Simulation summary

monoclinic Pb3CrO6 (No. 11) was studied in r2SCAN+U with the gap of HSE06, with independent particles, where its film's extinction coefficient k at 248 nm equals 0.89 and its film's refractive index n at 248 nm equals 2.51.

orthorhombic BaAg4Te3 (No. 63) was studied in HSE06, where its computed least direct gap equals 0.59 eV.

monoclinic CsCuAu2S2 (No. 12) was studied in r2SCAN+rVV10, where its formation energy equals -0.56 eV per atom.

Experiment gives LuVO4 (I41/amd) a thermal conductivity of 7.96 W/(m K) (zircon type, along a) and a thermal conductivity of 9.77 W/(m K) (zircon type, along c). zircon lutetium orthovanadate (temperature: 300, grain: 20) was studied in Boltzmann equation in PET-MAD, on a structure that the potential relaxed and DFT didn't, where its share of the lattice thermal conductivity that is tunnelling between modes at 300 K by the Boltzmann equation in a learned potential equals 5.51 %, its share of the heat-carrying phonons' scattering that is by four-phonon collisions at 300 K by the Boltzmann equation in a learned potential equals 7.0 %, its free path beyond which half of the heat is carried at 300 K by the Boltzmann equation in a learned potential equals 25.4 nm, its lattice thermal conductivity along a at 300 K by the Boltzmann equation in a learned potential equals 5.70 W/(m K), its lattice thermal conductivity along b at 300 K by the Boltzmann equation in a learned potential equals 5.70 W/(m K) and its lattice thermal conductivity along c at 300 K by the Boltzmann equation in a learned potential equals 8.58 W/(m K).

A (11-20) slab of rhombohedral NaPbF3 (No. 161) was studied in r2SCAN, where its surface energy equals 0.39 J/m².

monoclinic TlLaO3 (No. 11) was studied in HSE06, where its formation energy equals -2.05 eV per atom.

A (111) slab of A15 V3Ir was studied in r2SCAN, where its surface energy equals 3.43 J/m².

Within HSE06, hexagonal Cs2NaGaF6 is found to have a computed band gap of 8.62 eV.

monoclinic TiSi2O6 (No. 15) was studied in HSE06, of the electrons alone, at long wavelengths, where its birefringence equals 0.073 and its refractive index equals 1.787.

Within r2SCAN, orthorhombic lithium hafnate (No. 65) is found to have a volume of 10.6 Å³ per atom.

Within r2SCAN, orthorhombic Sc2Ru5B4 (No. 55) is found to have a density of 8.36 g/cm³, an energy above competing phases of -120 meV/atom, a cohesive energy of 6.53 eV/atom and a states at Fermi level of 0.25 per eV per atom.

monoclinic YIn3N4 (No. 8) was studied in r2SCAN, where its formation energy equals -0.48 eV per atom.

Within HSE06, orthorhombic SrPd3O6 (No. 65) is found to have a computed band gap of 1.06 eV.

Sc2BiO (P4/nmm) was studied in r2SCAN, where its volume equals 20.1 Å³ per atom.

SrSm2O4 (Fd-3m) was studied in r2SCAN, where its density equals 6.00 g/cm³ and its energy above competing phases equals 37 meV/atom.

hexagonal LaHS (No. 194) was studied in G₀W₀@r2SCAN (with r2SCAN's spin-orbit coupling added), where its computed least direct gap by G0W0 with spin-orbit coupling equals 3.74 eV and its computed excess of the least direct gap over the band gap by G0W0 with spin-orbit coupling equals 0.00 eV.